First-principles data

| Formula | Symmetry | Case | Method | Remark | log10 of the equilibrium concentration of dissolved H in atoms per host atom at 100 °C | log10 of the equilibrium concentration of dissolved H in atoms per host atom at 400 °C | log10 of the equilibrium concentration of dissolved H in atoms per host atom at 800 °C |
|---|---|---|---|---|---|---|---|
| Nb4N3 | I4/mmm | interstitial H, under 1 bar of H2, if no compound forms | PBEsol on rescaled r²SCAN geometries | not checked against measurements; beyond the dilute limit, so only a formal value | 8.1 | 2.6 | 0.2 |